Crystal, Space group, Case, Theory, Remark, Result
monoclinic Ba2C2Br, C2/c, -, SCAN, -, calculated bandgap 0.00 eV
PdNiIn2Bi, P3m1, -, AM05, -, electronic DOS in a window of about ±0.4 eV centered on the Fermi energy 0.498 states/eV per atom
monoclinic Ge5Te6, C2/m, "(110) slab, d_slab = 17.5 Å", mTASK, "doubtful: the cells may differ in a second way, such as a distortion that only some of them made, so their differences needn't come from the stated change", WF 4.71 eV
monoclinic AgAu3Sn, C2/c, "(001) slab, d_slab = 9.7 Å", DFT-PBEsol, "doubtful: the cells may differ in a second way, such as a distortion that only some of them made, so their differences needn't come from the stated change", WF 4.81 eV
trigonal CsKCd2P2, P-3m1, "neutral phosphorus vacancy (VP), 24-site supercell", DFT-r2SCAN, -, "avg. 1NN radial relaxation around the defect (+ outward, − inward) -0.099 Å; largest host-atom relaxation distance 0.100 Å"
Ba3Ga2Si4, C2/m, "Cu substituting for Ga, 1 in 6", DFT-r2SCAN, -, a-axis lattice constant 12.55 Å; b 4.204 Å; lattice parameter c 8.864 Å; mean dopant-site bond length (CN = 3) 2.334 Å; lattice volume change on a per-atom basis -0.326 %
Ta3AlB8, P6/mmm, "neutral Al vacancy, 48-atom cell", DFT-r2SCAN, -, "avg. 1NN radial relaxation around the defect (+ outward, − inward) -0.004 Å; largest host-atom relaxation distance 0.050 Å"
LaAu3As2, P-1, -, DFT-HSE06, -, calculated bandgap 0.00 eV
monoclinic La3GaSi, P2_1/m, "(010) slab, d_slab = 4.9 Å", DFT-HSE06, -, WF 2.78 eV
trigonal GdIrIn, P31m, "cobalt substitutional on iridium (CoIr) (next to 6 Gd and 3 In), 1 of 9 replaced", DFT-r2SCAN, doubtful, energy of substitution 1.64 eV
Ir2Cu3Al5, C2/m, -, DFT-PBEsol, -, mean atomic volume 14.2 Å3/atom
TaNiGa, -, "(110) surface slab, roughly 12 angstroms thick", DFT-r2SCAN, -, WF 4.39 eV